DFT results

Calculations on As substituting for Si in quartz (silicon(IV) oxide) in P3221 (spin magnetic moments of 1 and 0 μB in charge states 0 and -1, respectively) with HSE06 (remark: one charge is never the lowest (negative U); such barriers missed their lab check, and real ones can be far lower) yield a ΔE_b for electron capture, q = 0 (classical, from potential energy curves along the configuration coordinate) of 0.37 eV, a non-radiative electron-capture barrier by Marcus theory, starting from charge state 0 of 0.47 eV, a classical hole capture barrier at charge -1 from the configuration coordinate diagram of 1.99 eV and a Marcus barrier for hole capture in charge state -1 of 1.02 eV.

With HISS, we obtain for N on O's site in monoclinic HfO2 in P21/c (on the O site with 3 Hf neighbours at a mean 2.08 Å, net spin 1 μB at charge +2 and 0 μB at charge +1, in a metastable form at charge +1) (remark: it has rearranged away from the named sites; one charge is never the lowest (negative U); such barriers missed their lab check, and real ones can be far lower) a ΔE_b for electron capture, q = +2 (classical, from potential energy curves along the configuration coordinate) of 2.44 eV and a non-radiative electron-capture barrier by Marcus theory, starting from charge state +2 of 0.82 eV.

Calculations on Ge substituting for N in beta-trisilicon tetranitride in P63/m (on N bonded to 3 Si at 1.73 Å on average, magnetization 0 μB per cell at charge +1 and 1 μB per cell at charge 0) with DD-r2SCAN (remark: one charge is never the lowest (negative U); such barriers missed their lab check, and real ones can be far lower) yield a ΔE_b for electron capture, q = +1 (classical, from potential energy curves along the configuration coordinate) of 0.83 eV and a non-radiative electron-capture barrier by Marcus theory, starting from charge state +1 of 0.59 eV.

Calculations on a vacancy in diamond (carbon) (spin magnetic moments of 0 and 1 μB in charge states +2 and +1, respectively) with DD-r2SCAN (remark: such barriers missed their lab check, and real ones can be far lower) yield a classical hole capture barrier at charge +1 from the configuration coordinate diagram of 0.02 eV and a Marcus barrier for hole capture in charge state +1 of 0.02 eV.